Computed values

With harmonic transition-state theory on RPBE//rev-vdW-DF2, we obtain for the reaction Ru(chd)(CO)3* → Ru(cyclo[CH2CHCHCHCHCH])(CO)3* + H* on Ru(10-15) precovered with 11.8 H per nm² (1.69 nm² cell, chd: 1,3-cyclohexadiene) (remark: may be too fast, as any rise to the separated fragments isn't counted) a log₁₀ of the reaction probability per gas-surface collision at 300 °C, without blocking by the layer of -20.0.